Computed values

Q: What does GGA-PBE give for Al3 Ga1 In1 P5 [Imm2, No. 44]?
A: The calculated Eg (direct) is 1.451 eV.

Task: estimate the rev-vdW-DF2 result for Hg1 Te2 Zn1 [R3m, No. 160] (+3% biaxial strain in the (0001) plane).
Answer: lowest Γ-point phonon frequency excluding acoustic modes (imaginary reported as negative) 25.65 cm-1

Task: estimate the GGA-PBE result for Ge1 N4 Si2 [Pm, No. 6] (+1% uniaxial strain along [010]).
Answer: average volume per atom 11.3 Å3/atom

Q: What does GGA-PBEsol give for Co1 Fe2 [R32, No. 155] (-1.5% biaxial strain in the (0001) plane)?
A: The a-axis length is 4.135 angstrom, the lattice constant c is 11.65 angstrom, the mass per unit volume is 9.852 g/cm^3, the mean NN distance is 2.381 angstrom, the shortest bond length from Fe to its first coordination sphere is 2.381 angstrom and the distance from Fe to its farthest first-shell neighbor is 2.390 angstrom.

Task: estimate the rSCAN result for WZ aluminum arsenide.
Answer: lowest Γ-point phonon frequency excluding acoustic modes (imaginary reported as negative) 77.00 cm-1

Task: estimate the MACE-MPA-0 (machine-learned potential) result for Ni1 Te3 Zn2 [Imm2, No. 44].
Answer: lowest Γ-point phonon frequency excluding acoustic modes (imaginary reported as negative) 52.01 cm-1

Q: What does GGA-PBE give for Si1 Ti1 Y1 [P4/nmm, No. 129]?
A: The lowest Γ-point phonon frequency excluding acoustic modes (imaginary reported as negative) is 127.0 cm-1.

Q: What does GGA-PBE give for TaVSi4 [P2] (-1% biaxial strain in the (100) plane)?
A: The N(E) within ~0.4 eV of EF is 0.365 states/eV per atom.

Q: What does PBE0 give for CuAu-I ordered InGaAs2 [P-4m2, No. 115]?
A: The calculated Eg (direct) is 1.011 eV.
When Ga0.5In0.5As (alloy, F-43m) is measured, the band gap is 0.75 eV.

Q: What does r2SCAN+rVV10 give for Cu3 Fe1 [P4/mmm, No. 123]?
A: The net magnetic moment μ is 0.00 Bohr magnetons per atom.

Q: What does GGA-PBEsol give for a two-dimensional crystal of hafnium disulfide (HfS2)?
A: The harmonic mean of the directional hole effective masses is 0.238 m_0 and the in-plane ⟨Y2D⟩ is 81.45 N/m.

Task: estimate the GGA-PBEsol result for Ag1 In1 Li2 [F-43m, No. 216] (remark: without LO-TO splitting).
Answer: highest-frequency Γ mode without LO–TO splitting 353 cm-1